Calculations on the Ti-F complex (substitutional Ti and off-center substitutional F on two Ru sites) in Ru [P63/mmc, hexagonal] (96-site supercell, pair separation 3.44 Å, lattice-site separation 3.79 Å, 2 common host neighbors, F coordinated by 3 Ru) with RPBE on rescaled r2SCAN geometries (remark: the same calculation in r2SCAN missed its lab check on indium's pairs in Cu and Ag; may include binding to the vacancy beside F; the interaction reaches far, so further shells and periodic images may matter) yield a binding energy (positive if they attract) of -0.065 eV.
Calculations on the Co-Co pair (Co on Cu's site) in Cu [Fm-3m] (108-site supercell, 4.38 Å apart, on lattice sites 4.37 Å apart, sharing 2 host neighbours, parallel moments) with PBEsol on rescaled r2SCAN geometries (remark: the same calculation in r2SCAN missed its lab check on indium's pairs in Cu and Ag) yield a binding energy (positive if they attract) of -0.015 eV.
Calculations on the Si-O pair (Si on Mo's site and interstitial O) in Mo [Im-3m] (108-site supercell, 1.73 Å apart, sharing no host neighbours, O beside 5 Mo) with PBEsol on rescaled r2SCAN geometries (remark: not checked against measurements; the interaction reaches far, so further shells and periodic images may matter) yield a binding energy (positive if they attract) of 0.822 eV.